amorphous indium zinc oxide with an atomic In:Zn ratio of 1:2, O atom (neighbours Zn at 1.96 Å (which has 4 O), Zn at 1.99 Å (4 O), Zn at 1.99 Å (5 O), In at 2.19 Å (4 O); 2.51 Å from the defect) at an O vacancy with one H 2.9 Å away (charge -1; as H on metal; the missing O was bonded to 1 In and 3 Zn; the metals nearest to the vacant site are Zn at 1.5 Å, Zn at 1.6 Å, Zn at 1.9 Å, In at 2.7 Å and In at 2.9 Å); LAK ΔSCF on r²SCAN geometries (remark: not checked against measurements; a learned potential made the glass; metals trap two of the electrons, and in HSE06 such forms are almost never as stable as charge +1; without the cell's charged background, about 0.2 eV higher per unit of positive charge); O 1s BE shift vs. mean O BE of the defect-free film: -0.06 eV